alpha-quartz silica in P3221, silicon-site scandium (Sc_Si), charge +1, spin 1, about C1 symmetry, nucleus: O with 2 Si at 1.61 Å, 2.57 Å from the atom with the most spin
functional: HSE06
remark: a lower, rearranged state exists
atomic p spin population ρ_p (PAW sphere): 0.022 electrons

alpha-Al2O3 in R-3c, interstitial Cu, charge +2, spin 1/2, about Ci symmetry, nucleus: O with 4 Al at 1.91 to 2.07 Å and 1 Cu at 1.93 Å, 1.93 Å from the atom with the most spin, mean of 4 alike
functional: HSE06
atomic p spin population ρ_p (PAW sphere): 0.064 electrons

baddeleyite-type hafnium oxide, pair made of an interstitial nitrogen atom and an interstitial nitrogen atom (N_i–N_i), charge +1, spin 1/2, about C1 symmetry, nucleus: O with 1 N at 1.44 Å and 3 Hf at 2.13 to 2.33 Å, 2.17 Å from the atom with the most spin
functional: HSE06
remark: this charge is never the stable one
atomic p spin population ρ_p (PAW sphere): 0.080 electrons

β-Si3N4 in P63/m, vacancy of N next to interstitial H, charge +1, spin 1/2, on the N site with 3 Si at a mean 1.73 Å, about Cs symmetry, nucleus: N with 3 Si at 1.70 to 1.73 Å, 4.67 Å from the atom with the most spin
functional: HSE06
remark: this charge is never the stable one
atomic p spin population ρ_p (PAW sphere): 0.022 electrons